First-principles data

HSE06 gives an In vacancy with one extra H atom near the interface between (001)-oriented bixbyite In2O3 and an amorphous Al2O3 overlayer (in bixbyite In2O3, 3.7 Å from interface 1) (remark: one site in one model; not checked against measurements) a binding energy (positive if bound) relative to interstitial H 7.3 Å into the bixbyite In2O3 (Fermi level at the VBM of bixbyite In2O3) of 0.95 eV, a binding energy (positive if bound) relative to interstitial H 7.3 Å into the bixbyite In2O3 (Fermi level at mid-gap of bixbyite In2O3) of 1.18 eV and a binding energy (positive if bound) relative to interstitial H 7.3 Å into the bixbyite In2O3 (Fermi level at the CBM of bixbyite In2O3) of 2.34 eV.